Calculated properties

Compound  Theory  Remark  Result
isolated tungsten adatom on the (110) surface of copper subjected to 1.5% tensile biaxial strain  transition-state theory on r²SCAN+rVV10  not checked against measurements; the adatom is metastable, as it's lower once it enters or rearranges the surface; functionals disagree on its spin; the prefactor is assumed, and may be tenfold off  single-path rate of place exchange between adatom and surface atom at 25 °C 2.2e+10 s⁻¹; single-path rate of place exchange between adatom and surface atom at 100 °C 5.9e+10 s⁻¹
W adatom on Rh(110)  transition-state theory on RPBE with PBEsol's prefactor  the same calculation in r2SCAN+rVV10 missed its lab check on barriers; the adatom is metastable, as it's lower once it enters or rearranges the surface  single-path rate of place exchange between adatom and surface atom at 25 °C 320000 s⁻¹; single-path rate of place exchange between adatom and surface atom at 100 °C 7.5e+06 s⁻¹; single-path rate of place exchange between adatom and surface atom at 250 °C 2.7e+08 s⁻¹; single-path rate of place exchange between adatom and surface atom at 400 °C 1.9e+09 s⁻¹
In adatom on Mo(100)  transition-state theory on r²SCAN+rVV10 with PBEsol's prefactor  this method missed its lab check on barriers; the slab's magnetism may be an artefact; the prefactor is assumed, and may be tenfold off  single-path rate of place exchange between adatom and surface atom at 25 °C 7.3e-11 s⁻¹; single-path rate of place exchange between adatom and surface atom at 100 °C 2.6e-06 s⁻¹; single-path rate of place exchange between adatom and surface atom at 250 °C 0.42 s⁻¹; single-path rate of place exchange between adatom and surface atom at 400 °C 320 s⁻¹
a single Pt adatom on Ir(100)  transition-state theory on PBEsol with r²SCAN+rVV10's prefactor  the same calculation in r2SCAN+rVV10 missed its lab check on barriers; the prefactor is assumed, and may be tenfold off  single-path rate of place exchange between adatom and surface atom at 25 °C 3.6e-08 s⁻¹; single-path rate of place exchange between adatom and surface atom at 100 °C 0.00034 s⁻¹; single-path rate of place exchange between adatom and surface atom at 250 °C 11 s⁻¹; single-path rate of place exchange between adatom and surface atom at 400 °C 3700 s⁻¹
a single Zr adatom on Au(100)  transition-state theory on PBEsol with r²SCAN+rVV10's prefactor  the same calculation in r2SCAN+rVV10 missed its lab check on barriers; the adatom is metastable, as it's lower once it enters or rearranges the surface; the prefactor is assumed, and may be tenfold off; only a scale, as the barrier is under 3 kT  single-path rate of place exchange between adatom and surface atom at 100 °C 2.8e+11 s⁻¹; single-path rate of place exchange between adatom and surface atom at 250 °C 6.1e+11 s⁻¹; single-path rate of place exchange between adatom and surface atom at 400 °C 9.4e+11 s⁻¹
Pb adatom on W(100)  transition-state theory on PBEsol with r²SCAN+rVV10's prefactor  the same calculation in r2SCAN+rVV10 missed its lab check on barriers; the prefactor is assumed, and may be tenfold off  single-path rate of place exchange between adatom and surface atom at 25 °C 1.7e-15 s⁻¹; single-path rate of place exchange between adatom and surface atom at 100 °C 5.1e-10 s⁻¹; single-path rate of place exchange between adatom and surface atom at 250 °C 0.00091 s⁻¹; single-path rate of place exchange between adatom and surface atom at 400 °C 2.6 s⁻¹
a single Co adatom on Ru(0001) with Bi in a quarter of its top layer  transition-state theory on RPBE with PBEsol's prefactor  not checked against measurements; the adatom is metastable, as it's lower once it enters or rearranges the surface; the clean slab's structure differs between functionals; the added element's arrangement is assumed; the prefactor is assumed, and may be tenfold off  single-path rate of place exchange between adatom and surface atom at 25 °C 380 s⁻¹; single-path rate of place exchange between adatom and surface atom at 100 °C 42000 s⁻¹; single-path rate of place exchange between adatom and surface atom at 250 °C 8.8e+06 s⁻¹; single-path rate of place exchange between adatom and surface atom at 400 °C 1.7e+08 s⁻¹
Ir adatom on Pt(111)  transition-state theory on r²SCAN+rVV10  this method missed its lab check on barriers; the program warned about an electronic state; the prefactor is assumed, and may be tenfold off  single-path rate of place exchange between adatom and surface atom at 25 °C 5.6e-08 s⁻¹; single-path rate of place exchange between adatom and surface atom at 100 °C 0.00052 s⁻¹; single-path rate of place exchange between adatom and surface atom at 250 °C 17 s⁻¹; single-path rate of place exchange between adatom and surface atom at 400 °C 5500 s⁻¹